DFT results

formula & system & functional & total magnetic moment per atom [Bohr magnetons per atom] \\
\hline
Cr1 Ge2 Mo1 Te6 & sheet, uniaxial strain εyy = +2%, y in-plane and ⊥ shortest lattice vector & HSE06 & 0.6 \\